DFT results

Task: estimate the r2SCAN+rVV10 result for a Cl atom (bonded to 3 W of the surface) of the adsorbed product of the step BCl3 → BCl2* + Cl* on bare W(110) (coverage 0.88 per nm²) (remark: the product may have lower forms).
Answer: shortest bond length Cl-W (to the surface) 2.48 Å, longest bond length Cl-W (to the surface) 2.57 Å and height above the adsorbate-free surface's top heavy atom 1.9 Å